Compound & System & Functional & Mean density of states in a window of roughly ±0.2 eV centred on E$_{F}$ [states/eV per atom] & Average v$_{F}$ [10⁵ m/s] \\
\hline
hcp Ru & under 3 GPa & LDA & 0.733 & 7.305 \\